First-principles data

We ran hybrid DFT (HSE06) on a Ca dopant on a La site ($\mathrm{Ca_{La}}$) in tetragonal LaRu$_4$B$_4$ [P4$_2$/n, No. 86] (1 in every 4 substituted) and found that its substitution energy is 1.48 eV. When Sb substituting for Bi in Ba2BiTaO6 [R-3] (1 in 4) is calculated with DFT (r2SCAN), the substitution energy is -0.04 eV. We ran mBEEF on a Cl dopant on a Se site ($\mathrm{Cl_{Se}}$) (site 2 of 9) in a sheet of HfSn$_4$SSe$_9$ (1 in every 18 substituted) (remark: doubtful: it includes the strain energy of another functional's geometry) and found that its substitution energy is -1.16 eV. We ran DFT-PBEsol on a S dopant on an O site ($\mathrm{S_{O}}$) (next to 1 Mg, 2 Sn and 1 Zn) in monoclinic MgZn$_3$Sn$_2$O$_8$ [C2/m, No. 12] (1 in every 16 substituted) and found that its substitution energy is 3.07 eV. When a Ta dopant on a Zr site ($\mathrm{Ta_{Zr}}$) in rhombohedral Zr$_3$Mo$_3$N$_4$ [R32, No. 155] (1 in every 12 substituted) is calculated with DFT (r2SCAN), the substitution energy is 1.07 eV. When an As dopant on a P site ($\mathrm{As_{P}}$) in orthorhombic TaRhP [Pnma, No. 62] (1 in every 8 substituted) is calculated with hybrid DFT (HSE06), the substitution energy is 0.90 eV. We ran DFT (LDA) on a Rh dopant on a Cu site ($\mathrm{Rh_{Cu}}$) in cuprite red copper oxide (1 in every 16 substituted) (remark: doubtful: it includes the strain energy of another functional's geometry) and found that its substitution energy is 1.30 eV. We ran hybrid DFT (HSE06) on Mn substituting for Co in FeCoNiAl [F-43m] (1 in 8) (remark: doubtful: it includes the strain energy of another functional's geometry) and found that its substitution energy is 1.37 eV. We ran r²SCAN+rVV10 on Ga substituting for Pt in PtPd2Ni9 [P4/mmm] (1 in 4) (remark: doubtful: it includes the strain energy of another functional's geometry) and found that its substitution energy is -0.66 eV. When an Ag dopant on a Pd site ($\mathrm{Ag_{Pd}}$) (13-fold site) in orthorhombic Pd$_3$B [Pnma, No. 62] (1 in every 24 substituted) is calculated with r²SCAN+SOC (remark: doubtful: it includes the strain energy of another functional's geometry), the substitution energy is 0.71 eV. When Zn substituting for Sn in Ti2Sn [P63/mmc] (1 in 12) is calculated with DFT (LDA) (remark: doubtful: it includes the strain energy of another functional's geometry), the substitution energy is 0.67 eV. We ran r²SCAN+SOC on a B dopant on a C site ($\mathrm{B_{C}}$) (next to 6 Nb) in trigonal TaNb$_2$MoC$_2$ [P3m1, No. 156] (1 in every 8 substituted) (remark: doubtful: it includes the strain energy of another functional's geometry) and found that its substitution energy is 0.61 eV. We ran DFT-PBEsol on In substituting for Ta in alpha-Ta2C [P-3m1] (1 in 18) and found that its substitution energy is 3.36 eV. We ran DFT-PBEsol on a Cu dopant on a Ti site ($\mathrm{Cu_{Ti}}$) in A15 Ti$_3$Ir [Pm$\bar{3}$n, No. 223] (1 in every 24 substituted) and found that its substitution energy is 0.48 eV. We ran MACE-MPA-0 (machine-learned potential) on a S dopant on a Cl site ($\mathrm{S_{Cl}}$) in rhombohedral yttrium oxide chloride (1 in every 8 substituted) (remark: doubtful: it includes the strain energy of another functional's geometry) and found that its substitution energy is 2.62 eV. When Pb substituting for Pt in Pt [Fm-3m] (1 in 27) is calculated with BLYP (remark: doubtful: it includes the strain energy of another functional's geometry), the substitution energy is 0.40 eV.